First-principles data

Formula  Space group  Functional  Result  measured
diindium pentatelluride  I4/m, no. 87  r²SCAN and r²SCAN+rVV10  electronic permittivity 12.4; ionic permittivity 9.00; refractive index 3.52; birefringence 0.593; reflectance below the gap 0.311; electronic polarisability 45.6 Å³ per formula unit  -
ZnNiFeF6  P42nm, no. 102  r²SCAN+U and HSE06  electronic permittivity 2.38; ionic permittivity 3.81; refractive index 1.54; birefringence 0.027; reflectance below the gap 0.046; electronic polarisability 7.87 Å³ per formula unit  -
Ni2PdTiO6  R3, no. 146  r²SCAN+U and HSE06  electronic permittivity 7.30; ionic permittivity 16.1; refractive index 2.70; birefringence 0.010; reflectance below the gap 0.211; electronic polarisability 16.4 Å³ per formula unit  -
Gd2W2O9  P21/c, no. 14  hybrid DFT (HSE06)  electronic permittivity 4.41; refractive index 2.10; birefringence 0.108; reflectance below the gap 0.126; electronic polarisability 20.5 Å³ per formula unit  -
Ba(NH3)2(BH4)2  Pnc2  hybrid DFT (HSE06)  electronic permittivity 2.45; refractive index 1.57; birefringence 0.010; reflectance below the gap 0.049; electronic polarisability 14.1 Å³ per formula unit  -
YCoO3  Pnma  hybrid DFT (HSE06)  electronic permittivity 5.61; refractive index 2.37; birefringence 0.049; reflectance below the gap 0.165; electronic polarisability 7.41 Å³ per formula unit  -
CaPb2UO6  P21/c, no. 14  hybrid DFT (HSE06)  electronic permittivity 4.79; refractive index 2.19; birefringence 0.109; reflectance below the gap 0.139; electronic polarisability 21.0 Å³ per formula unit  -
zinc monosulfide  P3m1, no. 156  hybrid DFT (HSE06)  electronic permittivity 5.13; refractive index 2.27; birefringence 0.007; reflectance below the gap 0.150; electronic polarisability 5.41 Å³ per formula unit  ZnS (phase not stated): electronic permittivity 5.2, refractive index 2.356 (298 K); ZnS (wurtzite, P63mc): size of the birefringence 0.004 (single crystal, at 1400 nm)